Simulation summary

Task: estimate the GGA-PBEsol result for the Hf_V defect in scheelite-type YVO₄ (on 1 of 4 sublattice sites).
Answer: net spin magnetisation per cell 1 μ_B and max. atomic spin moment ms 0.143 μ_B

Task: estimate the HISS result for the SrTiSn₃ (11-20) surface [P6₃/mmc] (10.4 Å slab) (remark: doubtful: it includes the strain energy of another functional's geometry).
Answer: surface energy 1.08 J/m²

Task: estimate the v2-sregTM result for a (111)-oriented slab of TiAl₃ (about 9 Å thick, with rhodium in place of the outermost aluminum).
Answer: work function φ 4.38 eV

Task: estimate the PET-OMat-S (machine-learned potential) result for the In_Al defect (8-fold site) in TiIr₂RhAl₄ [R-3m] (on 1 of 16 sublattice sites) (remark: not the ground state).
Answer: ΔE_sub 1.71 eV

Q: What does GGA-PBEsol give for the Sr₆Rh₂Ag (10-11) surface [P-31m] (9.5 Å slab)?
A: The work function φ is 2.49 eV.

Task: estimate the GGA-PBEsol result for the Hg_Sn (q = 0) defect in HgSnS [P-1] (calculated in a cell of 36 atoms).
Answer: average outward relaxation of the first-neighbor shell around the defect 0.125 Å and largest atomic shift in the host crystal 0.308 Å

Q: What does vdW-DF-cx give for the (11-20) surface of MgSn4Te5 [R-3m] (8.8 Å film) (remark: doubtful: it includes the strain energy of another functional's geometry)?
A: The surface energy is 0.43 J/m².

Task: estimate the r²SCAN result for the Pd_Pt defect in Mo₅RuPtAl [Pmm2] (on 1 of 4 sublattice sites).
Answer: mean density of states in a window of roughly ±0.4 eV centred on EF 0.584 states/eV per atom

Task: estimate the r²SCAN result for the V_Y (q = 0) defect (14-fold site) in Y₃GaN [Cmcm] (calculated in a cell of 30 atoms).
Answer: largest atomic shift in the host crystal 0.191 Å

Q: What does GGA-PBEsol give for Y substituting for La in LaPdSi [P213] (1 in 8)?
A: The ΔE_sub is 0.02 eV.

Task: estimate the WC result for the Va_Al (q = 0) defect (12-fold site) in ScV₄Al₈ [I4/mmm] (calculated in a cell of 26 atoms).
Answer: mean density of states in a window of roughly ±0.4 eV centred on EF 0.809 states/eV per atom

Task: estimate the r2SCAN+SOC result for the W_Ta defect in Zr₂TaRh [P4/mmm] (on 1 of 8 sublattice sites).
Answer: ΔE_sub 0.13 eV

Task: estimate the r²SCAN result for the V_Ba (q = 0) defect in BaPt₂As₂ [I4/mmm] (calculated in a cell of 25 atoms).
Answer: average outward relaxation of the first-neighbor shell around the defect -0.072 Å and largest atomic shift in the host crystal 0.377 Å

Q: What does GGA-PBEsol give for the L12 Ni₃Al (3 1 1) surface (6.4 Å slab)?
A: The mean density of states in a window of roughly ±0.2 eV centred on EF is 1.067 states/eV per atom, the spin polarization near the Fermi level is -38.71 % and the max. atomic spin moment ms is 0.356 μ_B.

Task: estimate the GGA-PBEsol result for Au substituting for Hg in Rb6HgS4 [P63mc] (1 in 4).
Answer: net spin magnetisation per cell 1 μ_B and max. atomic spin moment ms 0.236 μ_B

Task: estimate the GGA-PBEsol result for NbPd₃Zn₂ [P4/mmm].
Answer: elastic constant C33 223.6 GPa, elastic constant C44 105.9 GPa, ν_VRH 0.324, longitudinal wave velocity of the polycrystalline aggregate 5.177 km/s, isotropic aggregate VS 2.640 km/s and elastic Debye temperature θD 362.2 K

Q: What does r2SCAN+SOC give for the Te_P defect in BaIr₈P₄ [P-1] (on 1 of 8 sublattice sites) (remark: doubtful: it includes the strain energy of another functional's geometry)?
A: The ΔE_sub is 2.62 eV.

Task: estimate the HSE12s result for the TlPtAsO₆ (11-20) surface [P312] (10.2 Å slab).
Answer: calculated Eg 1.89 eV

Task: estimate the HSE result for the S_P defect in Ca₂Ni₄PAs₃ [P-4m2] (on 1 of 4 sublattice sites).
Answer: ΔE_sub 0.05 eV

Q: What does r²SCAN give for Fe₅Ga₃ [Cmmm]?
A: The lattice parameter along the a axis is 7.447 Å, the unit-cell parameter b is 7.646 Å and the lattice parameter c is 3.563 Å.

Q: What does GGA-PBEsol give for the Zn_Mg defect in MgAg₂SnTe₄ [I-42m] (on 1 of 5 sublattice sites)?
A: The calculated HOMO-LUMO energy gap ΔEHL is 0.000 eV.

Task: estimate the HISS result for the MnFe₂Ni₃ (1 0 1) surface [P4/nmm] (9.9 Å slab).
Answer: mean density of states in a window of roughly ±0.2 eV centred on EF 0.194 states/eV per atom, spin polarization near the Fermi level 24.94 % and max. atomic spin moment ms 4.265 μ_B

Task: estimate the r²SCAN result for the MgMnRhPt (1 1 0) surface [F-43m] (4.3 Å slab).
Answer: work function φ 4.25 eV

Q: What does HSE12s give for the CaCu₂Al (11-20) surface [R3m] (8.3 Å slab)?
A: The calculated Eg is 0.00 eV.